DFT results

CH2OH/Cu(111) adsorption system; rev-vdW-DF2; nearest surface Cu distance from adsorbate C: 2.11 Å; nearest surface Cu distance from adsorbate O: 2.23 Å; max. C-H bond length (adsorbate): 1.11 Å; d(C–O) in the adsorbate: 1.46 Å; d(O–H) in the adsorbate: 0.98 Å